| Formula | Case | Method | Remark | 300 °C reverse rate constant per site at unit coverages, log10(k/s⁻¹) |
|---|---|---|---|---|
| bond-breaking step MoCl5* → MoCl4* + Cl* on chlorine-precovered molybdenum (110), 8.0 Cl nm⁻² | surface cell area 1.12 nm² | harmonic transition-state theory on RPBE//rev-vdW-DF2 | the layer rearranges into a higher form than its reference, and a lower one may exist; an adsorbed state may be short-lived; the barrier may be too high, as the path starts above the reactants' lowest state; the barrier may be too low, as DFT didn't follow the whole path | 13.1 |
| reaction Ru(C2H5)Cp(CO)* → Ru(C2H5)(Cp)* + CO* on Ru(10-11) | - | harmonic transition-state theory on r2SCAN+rVV10//rev-vdW-DF2 | the same calculation in rev-vdW-DF2 missed its lab check on barriers; the barrier may be far too high, as the path may not begin at the reactant's lowest pose; the path may not begin at the reactant's pose | 3.6 |
| iodine transfer from adsorbed MoOI to the Si-terminated (10-11) surface of hexagonal MoSi2 to form adsorbed MoO | - | harmonic transition-state theory on rev-vdW-DF2 | this method missed its lab check on barriers; the surface itself rearranges | 7.9 |